DFT results

P42/nmc-phase ZrO₂ whose cation sites are 6.25% Gd and whose O sites are 1.56% vacant, the vacancies compensating the dopant, epitaxially strained to the (001) plane of the polar phase at +2% biaxial strain, in its own lowest-energy orientation, single Zr₃₀Gd₂O₆₃ SQS by r²SCAN+rVV10 (remark: not checked against measurements; the tetragonal cell is distorted, and is tetragonal only on average) → mean optical permittivity 4.86
Al,Nb-codoped polar orthorhombic HfO₂ (Pca2₁) with 12.5% Al and 12.5% Nb on the cation sites, fully relaxed, single Hf₂₄Al₄Nb₄O₆₄ SQS by DFT (LDA) (remark: not checked against measurements) → mean optical permittivity 5.26
P42/nmc-phase Hf₀.₅Zr₀.₅O₂ whose cation sites are 6.25% Gd and whose O sites are 1.56% vacant, the vacancies compensating the dopant, epitaxially strained to the (111) plane of the polar phase at +3% biaxial strain, in its own lowest-energy orientation, single Hf₁₅Zr₁₅Gd₂O₆₃ SQS by DFT (r2SCAN) (remark: not checked against measurements; the tetragonal cell is distorted, and is tetragonal only on average) → mean optical permittivity 4.78
(Gd, Ta)-codoped t-ZrO₂ (P42/nmc) with dopants on 6.25% and 6.25% of cation sites, respectively, fully relaxed, single Zr₂₈Gd₂Ta₂O₆₄ SQS by hybrid DFT (HSE06) (remark: not checked against measurements) → mean optical permittivity 4.70